compound & space group & case & method & remark & result & measured \\
\hline
Ca$_2$InCuP$_2$ & No. 187 & - & PET-MAD-S 1.6 (machine-learned potential) & - & elastic constant C$_{11}$ 64.93 GPa; elastic constant C$_{12}$ 97.34 GPa; elastic constant C$_{13}$ 31.85 GPa; elastic constant C$_{33}$ 62.25 GPa; elastic constant C$_{44}$ 23.25 GPa & - \\
zinc blende beryllium monoxide & - & at a pressure of 4 GPa & r²SCAN & - & lattice thermal conductivity (κ$_{xx}$ + κ$_{yy}$ + κ$_{zz}$)/3 at 300 K 460.8 W/m-K; directionally averaged lattice thermal conductivity at 300 K without isotope scattering 474.1 W/m-K & BeO (P63mc) at ambient pressure: thermal conductivity 250 W/(m K) (substrate) \\
Ta$_2$Zr$_5$ & No. 139 & - & r2SCAN-L & - & average volume per atom 21.9 Å3/atom & - \\
Sr$_2$Mg$_5$Ga$_3$ & No. 38 & - & HSE06 & - & average volume per atom 25.8 Å3/atom & - \\
Pb4GeTe5 & I4/mmm & - & GFN1-xTB (tight binding) & - & bulk modulus B$_0$ 94 GPa & - \\
NiAgIn & No. 216 & - & HSE06 & without LO-TO splitting & highest phonon wavenumber at q = 0 (without LO–TO splitting) 193 1/cm & - \\
KNa$_2$Au$_3$BiSb & No. 160 & - & MS2 & doubtful: the gap is so narrow that the bands may be crossed or inverted & calculated direct gap E$_g$,dir 0.255 eV & - \\
Sr$_3$La$_3$P$_3$Te$_2$Se & No. 8 & - & PBEsol & doubtful & ε$_s$ 19.9 & - \\
CaZn$_2$O$_3$ & No. 157 & - & PET-OMAD-S (machine-learned potential) & - & bulk modulus B$_0$ 114 GPa & - \\
Ag$_4$TeSe & No. 99 & - & HSE06+D3(BJ) & doubtful: it includes the strain energy of another functional's geometry & E$_{form}$ -0.01 eV atom⁻¹ & - \\
Cd$_4$RhCu & No. 97 & - & PBEsol & without LO-TO splitting & highest phonon wavenumber at q = 0 (without LO–TO splitting) 222 1/cm & - \\
Mo2BGe & P63/mmc & - & PBEsol & - & elastic constant C$_{33}$ 301.5 GPa; elastic constant C$_{44}$ 196.4 GPa; Voigt-Reuss-Hill Poisson ratio ν$_{VRH}$ 0.297; polycrystalline longitudinal elastic wave velocity v$_l$ 6.520 km s⁻¹; v$_t$ (polycrystal) 3.502 km s⁻¹; θ$_D$ from the mean sound velocity 491.4 K & - \\